Computed values

* gaseous YCl2(SH), name: dichloro(sulfanyl)yttrium: B2GP-PLYP-D3(BJ)//ωB97X-D3(BJ) (remark: not checked against measurements) ionization energy without geometry relaxation 9.99 eV, ionization energy (adiabatic) 9.35 eV, vertical electron affinity (VEA) 1.28 eV, electron affinity E(optimized neutral) − E(optimized anion) 1.42 eV, vertical photodetachment energy of the anion 1.55 eV
* interstitial Cu atom in a-SiOₓ (x = 1.75), charge state +1, EF at midgap, averaged over the lowest-energy site of each cell: PBEsol on r2SCAN geometries (remark: not checked against measurements; the glass is a bond-switching model) solution energy relative to bulk Cu 2.79 eV, solution energy relative to a free copper atom -1.28 eV
* clean β-Si₃N₄(0001) slab, Al atom (bonded to 3 N of the surface) of reacted AlCl3 (split into Al (on N) and 3 × Cl (on Si)), θ = 0.67 nm⁻²: HSE06 ΔSCF on r2SCAN+rVV10 geometries (remark: its lab check passed, but had no case like this; the surface is metastable, as it has a lower form; its calibration, in a metal, may not carry over; other products may be lower) Al 2p3/2 BE (vs. E_vac of the adsorbate-free surface, one-point calibration to experiment) 80.69 eV
* amorphous Ta₂O₅ with 4.7 OH/nm², reaction [C4H12NSi]* + Ru(tmm)(CO)3 → [C4H12NSi]Ru(tmm)(CO)2* + CO (Ru(tmm)(CO)3 = tricarbonyl(trimethylenemethane)ruthenium) at a full inhibitor layer of bis(dimethylamino)dimethylsilane (bound by SiMe2(NMe2)2 + H* → SiC4H12N* + C2H7N; 3.1 per nm²), lateral cell area 1.27 nm², under 10 Pa of gas: transition-state theory on r2SCAN+rVV10 (remark: not checked against measurements; an unconfirmed saddle; one patch of a glass that a learned potential made; the slab has a lower form; with estimated vibrations) log₁₀ of the net reaction rate per surface site (s⁻¹) at 150 °C, side reactions ignored -17.4, log₁₀ of the net reaction rate per surface site (s⁻¹) at 250 °C, side reactions ignored -14.2, log₁₀ of the net reaction rate per surface site (s⁻¹) at 350 °C, side reactions ignored -12.0
* Si₀.₅Ge₀.₅(100)-(2×1):H surface (initially one H per dimer atom) with HF added at a coverage of 1.6 nm⁻², recoil ejection of GeH2 from the surface, kick along the outward normal to the group GeH2 as a whole, which has 1 Ge-Ge and 1 Ge-Si bonds to the surface and whose Ge lies 1.34 Å below the highest atom, 1.22 nm² cell at 0 K, one trajectory after a recoil of 5.498 eV: r2SCAN molecular dynamics ΔE_pot at 14.8 fs 0.81 eV, ΔE_pot at 29.8 fs 2.04 eV, ΔE_pot at 49.3 fs 3.27 eV, ΔE_pot at 80.8 fs 4.11 eV, ΔE_pot at 131.8 fs 4.48 eV
* amorphous HfO₂ with an OH coverage of 6.7 nm⁻², etch step HBr(g) → Br (held as an anion, near the surface but with no covalent bond to it) + H (on 1 O) (HBr splitting its H-Br bond, starting over Hf and O), surface area of 1.19 nm² per cell: r2SCAN+rVV10 (remark: not checked against measurements; one patch of a glass that a learned potential made) adsorption energy of the reactant in the initial state, negative when bound -0.42 eV, reaction energy relative to the separated reactants -1.29 eV
* tetragonal MoSi₂ (moly disilicide) (I4/mmm), free-standing 1.36 nm thick (110) film, 6-atomic-layer film with current flowing along [11̄0] at 300 K: r²SCAN (remark: not checked against measurements) ballistic-limit G/W (chemical potential shift Δμ = -0.2 eV) 4.20 G₀/nm, ballistic-limit G/W (chemical potential shift Δμ = -0.1 eV) 4.04 G₀/nm, ballistic-limit G/W (chemical potential shift Δμ = +0.1 eV) 7.29 G₀/nm, ballistic-limit G/W (chemical potential shift Δμ = +0.2 eV) 8.40 G₀/nm
* interstitial H in amorphous InGaZnO4 of low density (5.24 g/cm³), 168-atom sample no. 7: HSE06 (relaxed in HSE06) + transition-state theory with r2SCAN prefactors (remark: a learned potential made the glass; the activation energy is too high, to judge by measurements) log D (base 10, D in cm²/s) at 100 °C with EF pinned at the CBM and trapping in the -1 charge state -17.1, log D (base 10, D in cm²/s) at 200 °C with EF pinned at the CBM and trapping in the -1 charge state -13.8, log D (base 10, D in cm²/s) at 300 °C with EF pinned at the CBM and trapping in the -1 charge state -11.8, log D (base 10, D in cm²/s) at 400 °C with EF pinned at the CBM and trapping in the -1 charge state -10.4
* dissociation of Al(N(CH₃)₂)3F* into Al(N(CH₃)₂)2F* and N(CH₃)₂* on Al-terminated Al₃Ti(110): rev-vdW-DF2 breaking Al-N bond distance at the TS 2.83 Å, ν_imag of the transition state (magnitude, slab frozen) 86 1/cm, net adsorbate charge at the transition state from Bader analysis -1.60 e, change in forward activation energy on including zero-point energy -0.07 eV
* O-deficient, Ba-doped monoclinic HfO₂ (P21/c), 3.12% of cation sites holding Ba and 1.56% of O sites empty for charge neutrality, lattice-matched to the polar phase's (111) plane under +2% biaxial strain, own minimum-energy orientation, cation disorder from a single Hf₃₁BaO₆₃ SQS: r²SCAN (remark: not checked against measurements) mean static relative permittivity at constant strain 18.9, clamped out-of-plane static dielectric constant, long axis tilted ~55° and 2-fold axis ~55° from the film normal, the normal lying within the obtuse angle 20.1, average ion-clamped dielectric constant ε∞ 4.66, lowest principal low-frequency permittivity at constant strain, electronic plus ionic 15.6, intermediate principal component of the static permittivity tensor (clamped) 20.3, maximum principal static dielectric constant, strain-clamped 20.7
* MgCp2 adsorbed on bare NiSi(010), in the setting Pnma, whose b is the shortest axis, coverage 0.89 × 10¹⁴ cm⁻², molecular state: r2SCAN+rVV10 (remark: partly dissociated, with a bond stretched by over 18%; the thin slab distorts; the surface is metastable, as it has a lower form; at best metastable, as a reacted form is lower in r2SCAN+rVV10) shortest bond from adsorbate Mg to surface Si 2.88 Å, shortest bond from adsorbate Mg to surface Ni 2.65 Å, shortest bond from adsorbate C to surface Ni 2.20 Å, shortest bond from adsorbate C to surface Si 2.00 Å, largest change in Mg-C bond length on adsorption 2.017 Å, maximum change in C–C bond length upon adsorption 0.073 Å
* gas-phase reaction HN(CH3)2 + Si(O)(OSiH3)3 → CH3NHCH2 + Si(OH)(OSiH3)3, second reactant: a molecular model of a non-bridging oxygen, which is an Si-O radical; surface modeled: silica: CCSD(T)//ωB97X-D3(BJ) (remark: not checked against measurements) enthalpy change from reactants to products at 298 K -128.9 kJ mol⁻¹